Formula  Space group  System  Functional  Remark  Result
Ir(CH<sub>2</sub>CHCH<sub>2</sub>)(CO)<sub>3</sub>* → Ir(CH<sub>2</sub>CHCH)(CO)<sub>3</sub>* + H* on Ir(211) already carrying 7.7 × 10¹⁴ CO/cm²  -  lateral cell area: 1.82 nm²  r2SCAN+rVV10//rev-vdW-DF2  the same calculation in rev-vdW-DF2 missed its lab check on clean surfaces' barriers; only an estimate, as no saddle converged  transition-state energy relative to the gas-phase reactant -2.27 eV
gas-phase reaction TiFI<sub>3</sub> + HF → TiF<sub>2</sub>I<sub>2</sub> + HI  -  -  PBE0-D3(BJ)//ωB97X-D3(BJ)  the same calculation in ωB97M-V missed its lab check on transition metals' reaction enthalpies  molar reaction enthalpy Δ<sub>r</sub>H at T = 298 K -27.5 kJ/mol
a Ga vacancy near the interface of SiO2 on the polar faces of Al0.25Ga0.75N  -  3.2 Å into the Al0.25Ga0.75N from interface 1, the metal face, (0001), of Al0.25Ga0.75N against SiO2, at a site bonded to 4 N  HSE06 hybrid DFT  one site in one model; this method missed its lab check  effective correlation energy U_eff at charge state -1 0.46 eV
the transition state of the gas-phase protolysis Ta(CH3O)(CH3)2Cl2 + CH3OH → Ta(CH3O)2(CH3)Cl2 + CH4  -  singlet path  ωB97X-D3(BJ)  -  d(Ta–C) of the breaking bond 2.38 Å; Mayer bond order of the breaking Ta–C bond 0.68; d(H–O) of the breaking bond 1.18 Å; Mayer bond order of the breaking H–O bond 0.47; interatomic distance R(Ta-O) of the incipient bond 2.10 Å; Mayer bond order of the forming Ta-O bond 0.59
a-In–Ga–Zn–O with cation ratio In:Ga:Zn = 1:3:2  -  O atom (bonded to 1 In, 1 Ga and 2 Zn; 3.26 Å from the defect) at an O vacancy (charge +2; the missing O was bonded to 2 Ga and 1 Zn; nearest metals Ga at 1.9 Å, Zn at 2.1 Å, Ga at 2.6 Å, Ga at 3.2 Å and Zn at 3.3 Å)  r2SCAN meta-GGA  not checked against measurements; a learned potential made the glass; without the cell's charged background, about 0.2 eV higher per unit of positive charge; with the core hole its sign may differ  initial-state ΔBE(O 1s) vs. the O mean in the defect-free film 0.29 eV; initial-state O 1s core-level shift (CLS) from the same atom's binding energy in the pristine structure 0.14 eV
wurtzite Zn0.67Mg0.33O with Sr on 16.7% of the cation sites  -  stress-free, one quasi-random Zn24Mg16Sr8O48 cell, lowest unconstrained path found for polarization reversal in 48 formula units  DFT (PBEsol)  not checked against measurements  ferroelectric switching barrier 28.9 meV per formula unit
cubic zinc(II) sulfide  -  zinc-site tantalum (Ta<sub>Zn</sub>)  HSE06 hybrid DFT  -  nearest-neighbor Ta-S distance (charge state +3) 2.28 Å; off-center displacement of Ta (charge state +3) 0.05 Å; nearest-neighbor Ta-S distance (charge state 0) 2.36 Å; off-center displacement of Ta (charge state 0) 0.36 Å
α-niobium dioxide  -  oxygen-site carbon (C<sub>O</sub>), Wyckoff position 16f, coordinated by 3 Nb at 2.04 Å on average  r2SCAN with HSE06 band edges  a lower state may be missing; a charge may not be stable; such peaks were too low in GaN  PL band maximum ħω_max for radiative capture of a VBM hole in charge state -1 0.54 eV
4H-silicon carbide  -  carbon-site rhodium (Rh<sub>C</sub>), 4H, Rh_C(k), q = -1, Rh atom relaxed off-site  PBEsol (partly with r2SCAN force constants) + T-matrix  not checked against measurements; the defect's scattering is probably a little low; a charged defect's resonance can depend on the cell's size; from a small supercell, whose images affect the defect strongly  lowest frequency of resonant phonon scattering, identified from phase shifts, sharp or broad 4.2 THz
β-silicon nitride  -  silicon-site technetium (Tc<sub>Si</sub>), charge +2, spin 1/2, about Cs symmetry, nucleus: Si with 4 N at 1.71 to 1.78 Å, 3.02 Å from the atom with the most spin, mean of 2 alike  PBEsol on HSE06 geometries  -  net spin within the atom's Voronoi cell 0.009 electrons
Ga<sub>3</sub>AlP<sub>4</sub>  P-43m  aluminum-site lanthanum (La<sub>Al</sub>), alloy with ordered site occupancies  HSE06 hybrid DFT  -  nearest-neighbor La-P distance (charge state +1) 2.70 Å; off-center displacement of La (charge state +1) 0.63 Å; nearest-neighbor La-P distance (charge state 0) 2.74 Å; off-center displacement of La (charge state 0) 0.10 Å
aluminum  Fm-3m  substitutional Os on the Al site at the 1/2⟨110⟩ 60° dislocation, 1/2⟨110⟩(111) slip system, dislocation line along ⟨110⟩, one defect every 8.5 Å along the dislocation  DFT (PBEsol)  -  shortest interatomic distance to Os at the core 2.62 Å; Löwdin charge on Os at the dislocation core 0.13 e; distance of the lowest-energy site from the dislocation core centre 2.9 Å; percentage excess in Voronoi volume at its preferred site in the pristine core -2.3 %